First-principles data

r2SCAN on HSE06 geometries predicts that a Sb_Al center in corundum (Al₂O₃) (charge -1, spin 1/2, about C3 symmetry, nucleus: Al with 6 O at 1.90 to 1.94 Å, 3.13 Å from the atom with the most spin) has a quadrupole coupling eQVzz/h of ²⁷Al of 1.77 MHz and a net spin on the atom (in its Voronoi cell) of -0.001 electrons.